Crystal & Space group & Method & Result \\
\hline
TlPb3Se4 & Cmmm & G0W0 from r²SCAN & G0W0 band narrowing at the Fermi level (r2SCAN starting point) -4 %; r2SCAN+G0W0 occupied QP bandwidth 5.99 eV; quasiparticle residue ZF at the Fermi surface in G₀W₀ starting from r2SCAN 0.704 \\
post-perovskite CaRhO₃ & - & r²SCAN & atomic volume 11 Å^3/atom \\